DFT results

Formula & Symmetry & Case & Method & Remark & Result \\
\hline
6.25 cat.% Al + 6.25 cat.% Gd co-doped tetragonal Hf0.5Zr0.5O2 (P42/nmc) with compensating O vacancies on 3.12% of O sites & - & zero external stress, random alloy modelled by one Hf14Zr14Al2Gd2O62 SQS & r²SCAN+rVV10 & not checked against measurements; the tetragonal cell is distorted, and is tetragonal only on average & direction-averaged optical permittivity 4.72 \\
AlB2-type TiB2 & P6/mmm, #191 & - & rev-vdW-DF2 & not checked against measurements & temperature-dependent free energy of formation evaluated at 200 °C in the harmonic approximation -1.067 eV atom⁻¹; temperature-dependent free energy of formation evaluated at 300 °C in the harmonic approximation -1.063 eV atom⁻¹; temperature-dependent free energy of formation evaluated at 400 °C in the harmonic approximation -1.058 eV atom⁻¹ \\
HfB2 & P6/mmm & Cu on Hf's site, rich limits set by the pure elements or spontaneous vacancies, ignoring other compounds & PBEsol on r²SCAN geometries & not checked against measurements; may not be converged with the cell's size & heat of solution of bulk copper at the Hf-rich limit 4.96 eV; heat of solution of bulk copper at the B-rich limit 1.73 eV \\
amorphous Ga-Zn mixed oxide with a molar Ga-to-Zn ratio of 1:1 & - & Ga atom (neighbours O at 1.85, 1.87 and 1.90 Å; nearest metal Zn at 2.98 Å; 1.88 Å from the defect) with the most spin in its sphere at an O vacancy (charge +1; the missing O was bonded to 3 Ga; nearest metals Ga at 1.9 Å, Ga at 2.3 Å, Zn at 2.8 Å, Ga at 3.0 Å and Zn at 3.4 Å) & r2SCAN meta-GGA & a learned potential made the glass; this form is never the stable one in HSE06 & local s spin magnetization inside the PAW sphere 0.143 electrons; α minus β p-electron population in the atom's PAW sphere 0.117 electrons; d spin density integrated over the atom's PAW sphere 0.003 electrons \\
low quartz (SiO2) & - & Re on the Si site, total spin moment of 1 μB in the 0 charge state and 2 μB in the -1 charge state, with a metastable structure in the -1 charge state & r2SCAN meta-GGA & such values missed their lab check & energy released on relaxing charge state 0 from the equilibrium geometry of charge state -1 to its own 1.32 eV; Huang–Rhys factor on the q = 0 potential energy surface, starting from the q = -1 structure 36; effective vibrational energy ħΩ of the charge 0 state along the 0/-1 configuration coordinate 30 meV; energy released on relaxing charge state -1 from the equilibrium geometry of charge state 0 to its own 1.40 eV; Huang–Rhys factor on the q = -1 potential energy surface, starting from the q = 0 structure 35; effective vibrational energy ħΩ of the charge -1 state along the 0/-1 configuration coordinate 33 meV \\
3C-SiC & F-43m & Rh on C's site, charge +1, no free-carrier scattering, 1e20 defects/cm³ & r²SCAN + T-matrix and Boltzmann transport & this method missed its lab check on dopants that give free carriers & mean phonon-defect scattering rate at 2 THz (mass perturbation only) 0.86 ns⁻¹; mean phonon-defect scattering rate at 3 THz (mass perturbation only) 6.5 ns⁻¹; mean phonon-defect scattering rate at 4 THz (mass perturbation only) 42 ns⁻¹; mean phonon-defect scattering rate at 6 THz (mass perturbation only) 360 ns⁻¹; mean phonon-defect scattering rate at 8 THz (mass perturbation only) 91 ns⁻¹; mean phonon-defect scattering rate at 12 THz (mass perturbation only) 70 ns⁻¹ \\
gaseous Lu(C2H12B2N)3(thf) (C2H12B2N has SMILES [BH3-][N+]([BH3-])(C)C) & - & from the crystal with space group P21/c, 4 formula units per primitive cell & rev-vdW-DF2 & - & dipole moment μ 5.33 D; average Lu–O bond length 2.349 Å; average Lu–B bond length 2.770 Å \\
hydrogen interstitial near the heterointerface of an amorphous Al2O3 film on amorphous InGa3Zn2O8 & - & 1.4 Å from interface 2 in a-InGa3Zn2O8, bonded to 1 O for q = +1 and to 2 Ga for q = -1 & r2SCAN meta-GGA & one site in one model; the same calculation in HSE06 missed its lab check & Hubbard U of the defect level, U_eff, with q = 0 as the middle charge state -3.19 eV \\
amorphous InGaZnO4 & - & Ga atom (bonded to 4 O; 2.84 Å from the defect) at an O vacancy (charge 0; the missing O was bonded to 2 Ga and 1 Zn; nearest metals Ga at 1.1 Å, Zn at 2.1 Å, Ga at 2.8 Å, Ga at 3.0 Å and Ga at 3.2 Å) & r2SCAN meta-GGA & not checked against measurements; a learned potential made the glass; with the core hole its sign may differ & initial-state Ga 1s core-level binding energy shift relative to the Ga average in the defect-free film 0.12 eV; initial-state Ga 1s core-level binding energy shift relative to the same atom in the defect-free structure -0.12 eV \\
isolated slab with 16 metal-atom layers built from bulk P21/c HfO2 in the (-101) orientation & - & clean surface & r²SCAN+rVV10 & the same calculation in HSE06 missed its lab check; the k-mesh can miss a band edge & ionization energy from the bulk VBM averaged over both surfaces 6.98 eV \\
step c-[CH2CH2CH2CHCH2CH2CHCH](ad) → cod(ad) + H(ad) on the (211) facet of Rh & - & cod: 1,5-cyclooctadiene & optB88-vdW//rev-vdW-DF2 & not checked against measurements & ΔEr (each adsorbed species calculated separately) -0.52 eV \\
rhombohedral Bi2Te3 & - & C on the Te site, occupying the 6c position, with site-to-neighbor distances to 3 Bi and 2 Te averaging 3.36 Å & r²SCAN+rVV10 & this charge state isn't settled & C–Te nearest-neighbour bond length for charge +3 2.04 Å; displacement of C from the lattice site in charge state +3 4.61 Å; C–Bi nearest-neighbour bond length for charge -1 2.33 Å; displacement of C from the lattice site in charge state -1 0.93 Å; C–Bi nearest-neighbour bond length for charge -2 2.26 Å; displacement of C from the lattice site in charge state -2 0.71 Å \\
one Hf atom on free-standing monolayer 1H-MoS2 with three empty S columns about one ring & - & - & rev-vdW-DF2 on r²SCAN+rVV10 geometries & not checked against measurements; assumes that the spin changes freely; leaving the opening costs more & Eb for penetration through the sheet, from the landing site 2.62 eV \\
S substituting for Cu at the coincidence interface of Al-terminated θ-CuAl2(001) with TiN(001) & - & area per solute 0.72 nm², supercell with 1:4 surface cells, rotation angle 0°, in-plane strains in TiN of 0.3% and 0.3% & RPBE & not checked against measurements; an idealized interface, with no sites tried inside the TiN; the solute relaxes over 1 Å off that site & solute binding energy at the most stable site relative to a substitutional site in bulk CuAl2, negative if bound -0.65 eV \\
HF2⁻-mediated Si–O bond scission in the SiO2 model cluster Si(OH)F2-OSi(OH)3 in water & - & 3 extra explicit H2O, [etchant] = 1 M, associative pathway & ωB97M-V/C-PCM//B3LYP-D4 & this method missed its lab check; in ωB97M-V/SMD it lies below a neighboring minimum, so is no barrier from that side & Gibbs free energy of TS3 (H transfer) relative to the separated reactants at 25 °C -0.3 kJ/mol; G_rel of the 4th TS (Si–O bond-breaking step, 25 °C, separated reactants as reference) -8.2 kJ/mol \\
one Sn atom on free-standing monolayer h-BN with a four-atom hole (one B and its three neighbours) & - & - & rev-vdW-DF2 on r²SCAN+rVV10 geometries & not checked against measurements; assumes that the spin changes freely & energy barrier for passing through the monolayer from its lowest-energy site 1.74 eV \\